First-principles data

* Ba4ZrSnO8 in Cmmm, no. 65: SOGGA11-X (remark: doubtful: it includes the strain energy of another functional's geometry) ΔH_mix relative to Ba2ZrO4 (I4/mmm) and Ba2SnO4 (I4/mmm) -5.960 meV per atom
* bismuth selenide chloride (BiSeCl) in P3m1, no. 156: rVV10 formation energy -0.76 eV atom⁻¹
* Ca2Y2AgAuTe6 in Amm2: HSEsol calculated direct gap E_g,dir 1.452 eV
* ZrTa2Al4 in I4/mmm, no. 139: SevenNet-0 (machine-learned potential) (remark: without LO-TO splitting) highest Γ-point phonon frequency 357 cm^-1
* K2NiF4-type distrontium titanate, +2.4% shear strain between [110] and [001]: DFT-r2SCAN mean nearest-neighbour distance 2.109 Å, min. Sr–1NN distance 2.478 Å, maximum distance from Sr to its first-shell neighbors 2.769 Å
* LaFe2Ge2 in I4/mmm: DFT-r2SCAN unit cell dimension a 4.122 Å, unit-cell parameter c 10.11 Å, crystal density 7.657 g cm⁻³, mean nearest-neighbour distance 2.510 Å, min. Fe–1NN distance 2.323 Å, maximum distance from Fe to its first-shell neighbors 2.323 Å [lab value: a = 4.11, c = 10.581 Å (CeAl2Ga2 type)]
* Fe5Ni in P4/mmm, no. 123, -3% uniaxial strain along [001]: DFT (LDA) (remark: not the ground state) N(E) within ~0.2 eV of E_F 1.016 states/eV per atom, DOS spin polarization near E_F -29.74 %, largest atomic spin magnetic moment 2.507 μB
* Na2BiIO6 in Fm-3m: TASK m_e* 0.30 m0